First-principles data

## Ga2ScAlO6 (space group R3)
r2SCAN meta-GGA results
incompressibility: 221 GPa

## Sr2Ag2ZrSe2S3 (space group C2/m)
OFR2 results
calculated band gap: 0.27 eV

## Sc4InAl (space group P-6m2)
SOGGA results
average DOS within approximately ±0.2 eV of the Fermi level: 1.359 states/eV per atom

## SnZnSe2 (space group Pmmn), neutral tin-on-zinc antisite, 32-atom host supercell, chemical potentials taken from the elemental phases
HSE06 hybrid DFT results
remark: doubtful: it includes the strain energy of another functional's geometry
formation energy: 1.65 eV

## Pd3Au12In (space group P4/mmm), neutral native gold interstitial, 32-atom host supercell, chemical potentials taken from the elemental phases
PET-OMAD-S (machine-learned potential) results
formation energy: 3.88 eV

## Sr4Pt2Cu6PbAs7 (space group Cm), distant dopant pair
GGA-PBEsol results
remark: doubtful: the cells may differ in a second way, such as a distortion that only some of them made, so their differences needn't come from the stated change
defect pairing energy (negative when pairing is favourable): -0.216 eV

## Hf6PtSe2(10-10) (space group P-62m), d_slab = 6.4 Å
HISS results
calculated band gap: 0.00 eV

## Mg5Sc3 (space group I4/mmm)
HSE06 hybrid DFT results
calculated band gap: 0.00 eV